formula	symmetry	theory	remark	formation energy per atom [eV/atom]
GaInAlAsP₂	C222₁	GGA-PBEsol	-	-0.35
TaTi2Ru3	P4/mmm	PET-MAD-S 1.6 (machine-learned potential)	-	-0.70
AuCuPt₂	I4/mmm	HSE	doubtful: it includes the strain energy of another functional's geometry	-0.05
Y2MoAl3	R-3m	HSE	doubtful: it includes the strain energy of another functional's geometry	-0.43
La₂CaSbN	P4/mmm	r2SCAN+SOC	-	-1.21
Rh3MgIn2	P-3m1	optB88-vdW	-	-0.47
Ir₂Si	Fm3̄m	GGA-PBEsol	-	-0.47
Ga₂ZnCa	Cmcm	r²SCAN	-	-0.41